First-principles data

CHGNet 0.3.0 (machine-learned potential) run on Pt10TaHf (space group C2/m), -3% (001) biaxial strain (remark: without LO-TO splitting) finished: highest zone-center phonon = 145 cm⁻¹
optPBE-vdW run on Ag2KPSe4 (space group I-42m) (remark: without LO-TO splitting) finished: highest zone-center phonon = 374 cm⁻¹